Mg₂CdY₃Au₂Ag (space group Amm2) by r2SCAN → energy of formation -0.6 eV per atom